- TaZnB₄ [Pmmm]: PBE a-axis lattice constant 3.069 angstrom, lattice parameter b 3.354 angstrom, lattice constant c 5.330 angstrom
- In₄AlAs₅ [I-4m2]: PBEsol a-axis lattice constant 4.251 angstrom, lattice constant c 29.96 angstrom, ρ 5.279 g cm⁻³, mean nearest-neighbour distance 2.587 angstrom, smallest interatomic separation 2.497 angstrom